Computed values

Compound, System, Theory, Remark, C_Q (e²qQ/h) of ⁷¹Ga [MHz], Asymmetry ηQ of the quadrupole coupling tensor
a-InGaZnO4 (cooling rate 3 K/ps), "Ga atom (bonded to 5 O at 1.88 to 2.08 Å), defect-free, quenched sample 1", r2SCAN, such values missed their lab check; a learned potential made the glass, -8.8, 0.70